[DD-RSH-CAM] ordered Mg₀.₁₂₅Zn₀.₈₇₅Se (No. 216), sodium substituting for zinc, site 24g of an ordered alloy, 4 Se neighbours, ⟨d⟩ = 2.46 Å (remark: this charge state isn't settled): minimum Na–Se interatomic distance in charge state +1 = 2.56 Å, displacement of Na from the lattice site in charge state +1 = 0.78 Å, minimum Na–Se interatomic distance in charge state 0 = 2.66 Å, displacement of Na from the lattice site in charge state 0 = 0.14 Å, minimum Na–Se interatomic distance in charge state -1 = 2.63 Å, displacement of Na from the lattice site in charge state -1 = 0.03 Å
[DD-RSH-CAM] antimonselite (diantimony triselenide), interstitial sodium atom: minimum Na–Se interatomic distance in charge state +1 = 2.88 Å